{"compound": "β-Si3N4(0001) with 6.0 OH/nm² and 6.0 NH/nm²", "system": "reaction O-H* + Ru(EtCp)2 → O-Ru(EtCp)* + EtCpH (Ru(EtCp)2 = bis(ethylcyclopentadienyl)ruthenium) at a full inhibitor layer of bis(dimethylamino)dimethylsilane (bound by SiMe2(NMe2)2 + H* → SiC4H12N* + C2H7N; 2.0 per nm²), less one molecule per cell,, surface cell area 1.50 nm², p = 10 Pa", "method": "transition-state theory on optB88-vdW//r2SCAN+rVV10", "remark": "not checked against measurements; from a constrained structure, not a true saddle; the slab has a lower form; with estimated vibrations", "log10(r_net / s⁻¹) per site at 150 °C, competing reactions neglected": -13.2, "log10(r_net / s⁻¹) per site at 250 °C, competing reactions neglected": -8.4, "log10(r_net / s⁻¹) per site at 350 °C, competing reactions neglected": -6.3}
{"compound": "amorphous HfO2 film surface with an areal OH density of 6.7/nm²", "system": "reaction O-H* + HfCl4 → O-HfCl3* + HCl at a full inhibitor layer of (dimethylamino)trimethylsilane (bound by SiMe3(NMe2) + H* → SiC3H9* + C2H7N; 2.5 per nm²), surface cell area 1.19 nm², p = 10 Pa", "method": "transition-state theory on rev-vdW-DF2//r2SCAN+rVV10", "remark": "not checked against measurements; one patch of a glass that a learned potential made; with estimated vibrations", "log10(r_net / s⁻¹) per site at 150 °C, competing reactions neglected": -2.5, "log10(r_net / s⁻¹) per site at 250 °C, competing reactions neglected": -2.4, "log10(r_net / s⁻¹) per site at 350 °C, competing reactions neglected": -2.3}
{"compound": "pristine TiN(100)", "system": "reaction [C2H5O]* + MoO2Cl2 → Cl* + [C2H5O]MoO2Cl at a full inhibitor layer of ethanol (bound by EtOH → C2H5O* + ½ H2; 6.7 per nm²), surface cell area 1.78 nm², p = 10 Pa", "method": "transition-state theory on rev-vdW-DF2//r2SCAN+rVV10", "remark": "not checked against measurements; its electronic state is in doubt; the adsorbed precursor is ionized, so this holds only at about one per cell; with estimated vibrations", "log10(r_net / s⁻¹) per site at 250 °C, competing reactions neglected": -14.5, "log10(r_net / s⁻¹) per site at 400 °C, competing reactions neglected": -11.7, "log10(r_net / s⁻¹) per site at 550 °C, competing reactions neglected": -9.9}
{"compound": "Ru(0001) (clean surface)", "system": "reaction HfI4 → HfI3* + I* at a full inhibitor layer of pyridine (bound by pyridine → pyridine*; 2.5 per nm²), less one molecule per cell,, surface cell area 1.57 nm², p = 10 Pa", "method": "transition-state theory on optB88-vdW//r2SCAN+rVV10", "remark": "not checked against measurements; other bonds change too; the inhibitors move aside, over an unknown barrier; the product can fall back, so it assumes a further step that takes 1 s; with estimated vibrations", "log10(r_net / s⁻¹) per site at 150 °C, competing reactions neglected": -1.2, "log10(r_net / s⁻¹) per site at 250 °C, competing reactions neglected": -0.9, "log10(r_net / s⁻¹) per site at 350 °C, competing reactions neglected": -0.6}